First-principles data

C15H11N3O4S (space group P21)
functional: r2SCAN+rVV10
mh at 21° to [100]: 2.1 m0
hole effective mass along a direction 8° from [101]: 3.1 m0
m*h,b: 19 m0

BaNdAuSe2S (space group Cmcm)
functional: r2SCAN+rVV10
shortest Au–S bond length: 2.59 angstrom
shortest Au–Se bond length: 2.61 angstrom
shortest Nd–S bond length: 2.86 angstrom
shortest Ba–S bond length: 3.14 angstrom

C8H12Cl2N4Zn (space group P-1)
functional: r2SCAN+rVV10
formation energy: -0.24 eV atom⁻¹

SnGa7Sr2 (space group P-4m2)
functional: r²SCAN
nearest-neighbour spacing d(Ga–Ga): 2.50 angstrom
shortest Ga–Sn bond length: 2.74 angstrom
shortest Sr–Ga bond length: 3.42 angstrom

Ag2SbSe2S (space group Cmc2_1)
functional: r2SCAN+rVV10
intraband plasma frequency: 1.86 eV
square root of the mean-square Fermi velocity: 2.05 ×10⁵ m/s
resistivity–mean free path product (ρλ): 32.6 ×10⁻¹⁶ Ω m²
smallest intraband plasma frequency: 1.73 eV
max. plasma freq.: 2.02 eV
ρ × λ (best axis): 31.3 ×10⁻¹⁶ Ω m²

NbCu2EuSr2O8 (space group I4/mcm)
functional: r2SCAN+U
electric field gradient Vzz at Sr: 1.47 ×10²¹ V/m²
(Vxx − Vyy)/Vzz at the Sr site: 0.21
Sr NQCC (absolute value): 10.8 MHz
maximum strontium nuclear quadrupole resonance (NQR) frequency: 1.79 MHz
electric field gradient Vzz at Cu: -12.0 ×10²¹ V/m²
(Vxx − Vyy)/Vzz at the Cu site: 0.00

URb4S5 (space group I4)
functional: r2SCAN+rVV10
energy separation between the two highest valence bands: 0.45 eV

10H-zinc(II) sulfide (space group P6_3mc)
functional: r2SCAN + spin-orbit coupling
band gap Eg including spin-orbit coupling (r2SCAN): 2.70 eV
lab value: ZnS (sphalerite, F-43m): band gap 3.54 eV (298 K)

fluorobenzoic acid (space group P2_1/c)
functional: r2SCAN + spin-orbit coupling
energy separation of the spin-split valence bands: 0.00 meV
linear-in-k valence-band spin-splitting parameter: 0.00 eV Å
conduction-band spin splitting: 0.00 meV
linear spin-splitting coefficient of the conduction band: 0.00 eV Å

NiGa2GeO6 (space group C2/c)
functional: r2SCAN+U
avg. Bader charge (Ni): 1.35 e
avg. Bader charge (Ga): 1.95 e
avg. Bader charge (Ge): 2.57 e
avg. Bader charge (O): -1.30 e

CoMoP (space group Pnma)
functional: r²SCAN
avg. Bader charge (Mo): 0.83 e
avg. Bader charge (Co): -0.02 e
avg. Bader charge (P): -0.81 e

LaRh6P4 (space group P-6m2)
functional: r²SCAN
avg. Bader charge (La): 1.58 e
avg. Bader charge (Rh): -0.11 e
avg. Bader charge (P): -0.22 e

Cr3CoB3 (space group Cmcm)
functional: r²SCAN
electron occupation of the 3d subshell per chromium atom: 5.1
Cr 3d-band center vs. EF (occupied states): -2.68 eV
electron occupation of the 3d subshell per cobalt atom: 7.8
Co 3d-band center vs. EF (occupied states): -2.43 eV
electron occupation of the 2p subshell per boron atom: 2.6
B 2p-band center vs. EF (occupied states): -4.97 eV

YNi(SO4)(OH)3 (space group Pnma)
functional: r2SCAN+U
band gap pressure coefficient: -26.5 meV/GPa
calculated volume deformation potential of the band gap aV: 2.15 eV
calculated volume deformation potential of the minimum direct band gap: 2.09 eV
d ln μ/d ln V of the magnetic moment μ: 0.01
K: 81.0 GPa

C18H11N3O2 (space group P1)
functional: r2SCAN+rVV10
electron occupation of the 2p subshell per nitrogen atom: 2.9
occupied N 2p band center relative to the valence band maximum: -4.82 eV

Os6La4O19 (space group I23)
functional: r²SCAN
second-order elastic constant C11: 303 GPa
second-order elastic constant C12: 64.0 GPa
second-order elastic constant C44: 43.2 GPa

CoTiSc (space group P4/nmm)
functional: r²SCAN
maximum ρλ over the transport axes: 11.8 ×10⁻¹⁶ Ω m²

La3Hg2 (space group I4/mmm)
functional: r²SCAN
avg. Bader charge (La): 0.95 e
avg. Bader charge (Hg): -1.41 e

Al2Au2Pr (space group P4/nmm)
functional: r²SCAN
hyperbolic bandwidth: 0.00 eV
average interband dielectric loss factor ε″ over the 800–2500 nm band: 29

MoFr2Br6 (space group Fm-3m)
functional: r2SCAN+U+rVV10
electric field gradient Vzz at Br: 26.1 ×10²¹ V/m²
(Vxx − Vyy)/Vzz at the Br site: 0.32
Br NQCC (absolute value): 195 MHz
maximum bromine nuclear quadrupole resonance (NQR) frequency: 99.3 MHz

AgY6Te3Se2 (space group C2/m)
functional: r2SCAN+rVV10
electronic density of states at the Fermi level N(EF): 0.40 per eV per atom

In2La6Sb (space group P-62m)
functional: r²SCAN
electron occupation of the 5p subshell per indium atom: 2.2
In 5p-band center vs. EF (occupied states): -1.00 eV
electron occupation of the 5s subshell per antimony atom: 1.5
Sb 5s-band center vs. EF (occupied states): -9.48 eV
electron occupation of the 5p subshell per antimony atom: 3.6
Sb 5p-band center vs. EF (occupied states): -2.86 eV

LiAgIn2Se4 (space group I-4)
functional: r2SCAN+rVV10
effective mass of holes in the a–b plane: 0.97 m0
hole eff. mass (c direction): 1.0 m0

GdPt2Sn (space group P63/mmc)
functional: r²SCAN
compression modulus: 137 GPa